formula; space group; case; method; remark; result; expt.
Ag4Cu5O10; P-1; -; r2SCAN+DMFT at 600 K, paramagnetic; -; "Sommerfeld coefficient γ per formula unit from DMFT 19.9 mJ/(mol K²); maximum DMFT instantaneous local moment √⟨m_z²⟩ 0.85 Bohr magnetons"; -
Rb6BaI8; Fm-3m, no. 225; -; DFT (r2SCAN); -; average volume per atom 54.2 A^3/atom; -
SrGa2TiO6; R3m, no. 160; NM calculation; DFT (r2SCAN); -; "density 5.44 g/cc; cohesive energy (E_coh) 5.64 eV atom⁻¹"; -
D019 Co3Pt; -; -; DFT (r2SCAN); -; "maximum on-site magnetic moment 2.05 Bohr magnetons; magnetization 1.47 T; abs(P(E_F)) 43 %; energy advantage of parallel spin alignment over the best alternative arrangement 98 meV per magnetic atom"; saturation magnetisation = 1.382 T (hexagonal)
La4Co2Sn5; C2/m, no. 12; -; DFT (r2SCAN); -; net magnetic moment μ 0.00 μB/atom; -
ordered Cs0.875Li0.125Sn (1 1 0); Pa-3, no. 205; -; DFT (r2SCAN); perhaps lowered by a distortion; γ_surf 0.27 J/m²; -
Cu2Sc2O5; I41/amd, no. 141; -; r2SCAN+U; -; density 4.64 g/cc; -
Mg5CBi2; C2/m, no. 12; -; r2SCAN+rVV10; -; "density 4.80 g/cc; E_hull (compound itself excluded from the hull) 86 meV per atom; cohesive energy (E_coh) 2.84 eV atom⁻¹; electronic DOS g(E_F) 0.00 per eV per atom"; -